Computed values

CuAu-ordered Ga2SbAs (space group P-4m2), neutral Sb interstitial, 32-atom cell, from the pure elements by DFT-PBE → defect formation enthalpy ΔH_f 2.8 eV
hexagonal NaLiBa6N2 (space group P-6m2), neutral nitrogen vacancy defect (Vac_N), 30-atom cell, from the pure elements by WC (remark: doubtful: it includes the strain energy of another functional's geometry) → defect formation enthalpy ΔH_f 3.0 eV
trigonal Cd4Hg2S3Se3 (space group P3m1), neutral mercury on the cadmium site (Hg_Cd) (site 2 of 4), 36-atom cell, from the pure elements by DFT-PBE → defect formation enthalpy ΔH_f 0.9 eV
trigonal WMo3Se4Te4 (space group P3m1), neutral tungsten on the molybdenum site (W_Mo) (site 3 of 3), 36-atom cell, from the pure elements by rVV10 → defect formation enthalpy ΔH_f 0.5 eV
monoclinic SnSi5N8 (space group Pm), neutral silicon vacancy defect (Vac_Si) (site 4 of 5), 28-atom cell, from the pure elements by PBEsol+D3(BJ) (remark: doubtful: it includes the strain energy of another functional's geometry) → defect formation enthalpy ΔH_f 10.5 eV
orthorhombic HfZrTi2O8 (space group Cmm2), neutral titanium vacancy defect (Vac_Ti) (site 1 of 2), 24-atom cell, from the pure elements by DFT-PBE → defect formation enthalpy ΔH_f 14.8 eV
triclinic Na7Al3O8 (space group P-1), neutral sodium vacancy defect (Vac_Na) (site 4 of 7), 36-atom cell, from the pure elements by DFT-PBEsol → defect formation enthalpy ΔH_f 3.6 eV
Ba5Al5Pb (space group P-6m2), neutral Al vacancy (4-fold site), 33-atom cell, from the pure elements by DFT-PBE → defect formation enthalpy ΔH_f 1.4 eV
tetragonal LuSH (space group P4/nmm), neutral hydrogen self-interstitial (H_i), 24-atom cell, from the pure elements by PET-OMat-S+D3(BJ) (machine-learned potential) (remark: doubtful: the cell, or its vacuum, may be too small for this result) → defect formation enthalpy ΔH_f 1.6 eV
cadmoselite (CdSe), neutral selenium vacancy defect (Vac_Se), 36-atom cell, Cd-rich by LAK (remark: doubtful: it includes the strain energy of another functional's geometry) → defect formation enthalpy ΔH_f 1.0 eV
galena (PbS), neutral lead vacancy defect (Vac_Pb), 32-atom cell, Pb-rich by DFT-PBEsol → defect formation enthalpy ΔH_f 2.4 eV
rhombohedral Ge2BiSbS5 (space group R3m), neutral interstitial lithium (Li_i), 36-atom cell, from the pure elements by LAK (remark: doubtful: it includes the strain energy of another functional's geometry) → defect formation enthalpy ΔH_f -1.3 eV
GaAlN2 (space group P3m1), neutral N vacancy (next to 4 Ga), 32-atom cell, from the pure elements by PBE+D3(BJ) (remark: doubtful: it includes the strain energy of another functional's geometry) → defect formation enthalpy ΔH_f 3.6 eV
orthorhombic Ti2Ta2NbVC6 (space group Amm2), neutral carbon vacancy defect (Va_C) (site 2 of 6), 24-atom cell, from the pure elements by PET-OMat-S (machine-learned potential) → defect formation enthalpy ΔH_f 0.0 eV
La5Sb3 (space group P63/mcm), neutral La interstitial, 32-atom cell, La-rich by DFT-PBEsol → defect formation enthalpy ΔH_f 1.1 eV
orthorhombic Na4Pd3AuPb4 (space group C222), neutral sodium vacancy defect (Vac_Na), 24-atom cell, from the pure elements by DFT-r2SCAN (remark: doubtful: it includes the strain energy of another functional's geometry) → defect formation enthalpy ΔH_f 0.6 eV